DFT results

formula & space group & method & electron density of states mass [m_e] & effective density of conduction states at 300 K [per cm³] & distance to the next conduction band of its spin [eV] & distance to the conduction bottom of the other spin [eV] & hole mass [m_e] & hole density of states mass [m_e] \\
\hline
RbSrCrCl$_{6}$ & P-31c, #163 & r²SCAN+U+rVV10 & 15 & 1.4e+21 & 0.00 & 1.33 & 10 & 11 \\